DFT results

DFT (r2SCAN) gives an ordered alloy with Ti substituting for 1 of 16 W atoms in tungsten (space group Im-3m) (W₁₅Ti cell in Pm-3m, no net charge, uniaxial-stress tension in [100], other stress components zero) a d(W–W) (most elongated W–W bond, tensile strain ε = 12.5%) of 3.588 Å, a d(W–W) (most elongated W–W bond, tensile strain ε = 15%) of 3.673 Å, a d(W–W) (most elongated W–W bond, tensile strain ε = 16.4%) of 3.719 Å, a d(W–W) (most elongated W–W bond, tensile strain ε = 17.5%) of 3.758 Å, a d(W–W) (most elongated W–W bond, tensile strain ε = 18.8%) of 3.800 Å and a d(W–W) (most elongated W–W bond, tensile strain ε = 20%) of 3.843 Å.